Computed values

* InAl₄As₄Sb (Imm2): DFT-PBEsol harmonic average of the effective mass of holes over crystal directions 0.344 mₑ
* Cs₂CaMgBi₂ (P4̄m2): DFT-PBEsol harmonic average of the effective mass of holes over crystal directions 0.664 mₑ
* SnHgSe₂ (R3m): rVV10 harmonic average of the effective mass of holes over crystal directions 0.532 mₑ, Voigt–Reuss–Hill shear modulus 8.53 GPa, aggregate Young's modulus Y (VRH) 22.59 GPa, second-order elastic constant C11 36.60 GPa, second-order elastic constant C12 17.37 GPa
* Cs₂KRbAs₆ (Fmm2): r2SCAN+D4 harmonic average of the effective mass of holes over crystal directions 0.540 mₑ
* La₂AgP₂O (C2/m): DFT (r2SCAN) harmonic average of the effective mass of holes over crystal directions 0.612 mₑ
* CdAt₂ (R3̄m), two-dimensional (2D) nanosheet, thickness 1 layer: DFT (LDA) harmonic average of the effective mass of holes over crystal directions 0.661 mₑ
* BaYCuSe₃ (P2₁/m): DFT-PBEsol (remark: doubtful) harmonic average of the effective mass of holes over crystal directions 0.735 mₑ
* InAl4P4As (Imm2): MS1 (remark: doubtful) harmonic average of the effective mass of holes over crystal directions 0.480 mₑ
* HfSn₂S₄Se₂ (C2/m), two-dimensional (2D) nanosheet, thickness 1 layer: BEEF-vdW harmonic average of the effective mass of holes over crystal directions 0.248 mₑ
* Zn₅SeTe₄ (Cm): DFT (r2SCAN) harmonic average of the effective mass of holes over crystal directions 0.252 mₑ
* Ga₂SiTe (I4̄2d): GLLB-SC harmonic average of the effective mass of holes over crystal directions 0.178 mₑ
* ZnSiO₃ (zinc metasilicate) (Ibam): PBEsol+D3 (remark: doubtful: the cells may differ in a second way, such as a distortion that only some of them made, so their differences needn't come from the stated change) harmonic average of the effective mass of holes over crystal directions 1.619 mₑ
* RaCaScSbO₆ (F4̄3m): DFT (r2SCAN) (remark: doubtful) harmonic average of the effective mass of holes over crystal directions 1.269 mₑ
* BiSbSeTe2 (Cm): rev-vdW-DF2 (remark: doubtful: the gap is so narrow that the bands may be inverted) harmonic average of the effective mass of holes over crystal directions 0.117 mₑ
* In₂Al₃P₄Sb (R3m): DFT (LDA) harmonic average of the effective mass of holes over crystal directions 0.256 mₑ
* CoSeBr (C2/m), two-dimensional (2D) nanosheet, N = 2 layers: rVV10 harmonic average of the effective mass of holes over crystal directions 1.813 mₑ
* Hf2Sn2PtSe10 (Cm): rVV10 harmonic average of the effective mass of holes over crystal directions 0.344 mₑ, Voigt–Reuss–Hill shear modulus 16.35 GPa, aggregate Young's modulus Y (VRH) 42.33 GPa, Poisson's ratio (Hill) 0.295
* RbInSeS (P2/m): DFT (r2SCAN) (remark: doubtful) harmonic average of the effective mass of holes over crystal directions 0.738 mₑ
* Ca₂MgS₃ (Immm): DFT (LDA) harmonic average of the effective mass of holes over crystal directions 0.486 mₑ
* CsAgTeCl₆ (P312): HISS (remark: doubtful) harmonic average of the effective mass of holes over crystal directions 4.268 mₑ
* ScPO₃ (R3m): DFT-PBEsol harmonic average of the effective mass of holes over crystal directions 8.684 mₑ, Voigt–Reuss–Hill shear modulus 25.40 GPa, aggregate Young's modulus Y (VRH) 69.80 GPa, second-order elastic constant C11 185.8 GPa, second-order elastic constant C12 123.0 GPa, second-order elastic constant C13 66.14 GPa
* NaLiZnSe₂ (C2/m): DFT (r2SCAN) (remark: doubtful) harmonic average of the effective mass of holes over crystal directions 0.631 mₑ
* PtTeCl₂ (P1̄): r2SCAN+rVV10 (remark: doubtful: two programs disagree under rev-vdW-DF2) harmonic average of the effective mass of holes over crystal directions 1.291 mₑ
* SrCaSi (F4̄3m): PBEsol+D3(BJ) harmonic average of the effective mass of holes over crystal directions 0.516 mₑ
* Ga2SiO5 (Cmcm): hybrid DFT (HSE06) harmonic average of the effective mass of holes over crystal directions 1.419 mₑ
* Zn₃Cd₃SnGe₅As₁₂ (P1): DFT (r2SCAN) (remark: doubtful: the gap is so narrow that the bands may be inverted) harmonic average of the effective mass of holes over crystal directions 0.051 mₑ
* Be₂ZnCdSTe₃ (C2): DFT (r2SCAN) harmonic average of the effective mass of holes over crystal directions 0.330 mₑ, energy relative to the composition-weighted average of Be₂Cd₂STe₃ and Be₂Zn₂STe₃ in their Pmm2 forms 5.976 meV atom⁻¹
* FrNa₂AsS₄ (I4̄2m): SCAN+rVV10 harmonic average of the effective mass of holes over crystal directions 1.460 mₑ
* Fr₂NaAgS₂ (C2/m): hybrid DFT (HSE06) harmonic average of the effective mass of holes over crystal directions 1.189 mₑ
* HfGeSi₂O₈ (Cmm2): DFT-PBEsol harmonic average of the effective mass of holes over crystal directions 1.706 mₑ, Voigt–Reuss–Hill shear modulus 143.9 GPa, aggregate Young's modulus Y (VRH) 361.7 GPa, Poisson's ratio (Hill) 0.257, polycrystalline longitudinal elastic wave velocity v_l 8.270 km/s
* Cu3Sc2InO6 (C2/m): LAK (remark: doubtful) harmonic average of the effective mass of holes over crystal directions 2.639 mₑ
* K₂Li₂PbO₄ (C2/m): DFT (r2SCAN) (remark: doubtful) harmonic average of the effective mass of holes over crystal directions 2.930 mₑ